DFT results

Cu7 Tl1 (space group Fm-3m)
functional: PBEsol
remark: without LO-TO splitting
maximum zone-center phonon frequency (no LO-TO splitting): 248 cm-1

Cu1 Ni6 Pt1 (space group P4/mmm)
functional: r2SCAN
bulk elastic modulus: 213 GPa

Bi1 In2 Ni3 (space group P6/mmm), P6/mmm ordered phase, 33% dissimilar pairs
functional: OFR2
remark: doubtful: it includes the strain energy of another functional's geometry
energy relative to the P-6m2 ordering: 23.04 meV per atom

Ag4 Bi3 Sb1 Zn4 (space group I4mm)
functional: r2SCAN
remark: doubtful: it relaxed to a cell whose proportions differ from the given one's by over 8%
volume: 21 Å3/atom